Simulation summary

Within WC, YTiCu2Pd4 (Pmm2) (remark: doubtful: it includes the strain energy of another functional's geometry) is found to have an energy of mixing from YTiPd6 and YTiCu6 in the Pmm2 structure of -40.88 meV/atom.

YTiCu5Pd intermetallic (#25) was studied in DFT (LDA) (remark: doubtful: it includes the strain energy of another functional's geometry), where its energy of mixing from YTiPd6 and YTiCu6 in the Pmm2 structure equals -16.43 meV/atom.